{"compound": "In2IrLi", "space_group": "Fm-3m, no. 225", "method": "DFT-r2SCAN", "interband ε2 (3 eV)": 11, "interband ε2 (5 eV)": 6.6}
{"compound": "Hf3RhAu2Al3", "space_group": "P-62m", "method": "DFT-r2SCAN", "interband ε2 (0.5 eV)": 34, "interband ε2 (0.75 eV)": 32, "interband ε2 (1 eV)": 30, "interband ε2 (1.25 eV)": 27, "interband ε2 (1.5 eV)": 30, "interband ε2 (2 eV)": 18}
{"compound": "Sc6SiP2Se3", "space_group": "C2/m", "method": "DFT-r2SCAN", "interband ε2 (0.5 eV)": 2.1, "interband ε2 (0.75 eV)": 2.4, "interband ε2 (1 eV)": 3.0, "interband ε2 (1.25 eV)": 6.8, "interband ε2 (1.5 eV)": 7.7, "interband ε2 (2 eV)": 9.9}
{"compound": "TiAuSi2", "space_group": "Cmcm", "method": "DFT-r2SCAN", "interband ε2 (0.5 eV)": 27, "interband ε2 (0.75 eV)": 26, "interband ε2 (1 eV)": 30, "interband ε2 (1.25 eV)": 28, "interband ε2 (1.5 eV)": 31, "interband ε2 (2 eV)": 27}
{"compound": "O6RhScSr2", "space_group": "Fm-3m, no. 225", "method": "DFT-r2SCAN", "interband ε2 (3 eV)": 0.48, "interband ε2 (5 eV)": 4.0}
{"compound": "Ga6MgSn", "space_group": "P4/mmm, no. 123", "method": "DFT-r2SCAN", "interband ε2 (3 eV)": 6.2, "interband ε2 (5 eV)": 1.3}
{"compound": "IrMg5Pt4", "space_group": "P4/mmm, no. 123", "method": "DFT-r2SCAN", "interband ε2 (3 eV)": 8.2, "interband ε2 (5 eV)": 5.1}
{"compound": "Au2Zr", "space_group": "P6/mmm, no. 191", "method": "DFT-r2SCAN", "interband ε2 (3 eV)": 11, "interband ε2 (5 eV)": 8.7}
{"compound": "Pd2TiZn", "space_group": "I4/mmm, no. 139", "method": "DFT-r2SCAN", "interband ε2 (3 eV)": 17, "interband ε2 (5 eV)": 7.8}
{"compound": "AuMgZn4", "space_group": "Cmcm, no. 63", "method": "DFT-r2SCAN", "interband ε2 (0.5 eV)": 140, "interband ε2 (0.75 eV)": 82, "interband ε2 (1 eV)": 51, "interband ε2 (1.25 eV)": 34, "interband ε2 (1.5 eV)": 28, "interband ε2 (2 eV)": 21}
{"compound": "IrSe2Te", "space_group": "P1, no. 1", "method": "DFT-r2SCAN", "interband ε2 (0.5 eV)": 0.00, "interband ε2 (0.75 eV)": 0.16, "interband ε2 (1 eV)": 4.0, "interband ε2 (1.25 eV)": 8.0, "interband ε2 (1.5 eV)": 11, "interband ε2 (2 eV)": 14}
{"compound": "Al4GePt", "space_group": "P4/mmm, no. 123", "method": "DFT-r2SCAN", "interband ε2 (0.5 eV)": 55, "interband ε2 (0.75 eV)": 38, "interband ε2 (1 eV)": 16, "interband ε2 (1.25 eV)": 8.2, "interband ε2 (1.5 eV)": 8.1, "interband ε2 (2 eV)": 9.5}
{"compound": "Hf5Ga2Bi", "space_group": "I4/mcm", "method": "DFT-r2SCAN", "interband ε2 (3 eV)": 13, "interband ε2 (5 eV)": 11}
{"compound": "Au3Ga4SiSr2", "space_group": "P-4m2, no. 115", "method": "DFT-r2SCAN", "interband ε2 (3 eV)": 11, "interband ε2 (5 eV)": 5.6}
{"compound": "YZr3", "space_group": "Pmmn", "method": "DFT-r2SCAN", "interband ε2 (0.5 eV)": 65, "interband ε2 (0.75 eV)": 46, "interband ε2 (1 eV)": 44, "interband ε2 (1.25 eV)": 36, "interband ε2 (1.5 eV)": 33, "interband ε2 (2 eV)": 28}
{"compound": "LaSbTe", "space_group": "I4/mmm", "method": "r2SCAN+rVV10", "interband ε2 (3 eV)": 10, "interband ε2 (5 eV)": 9.3}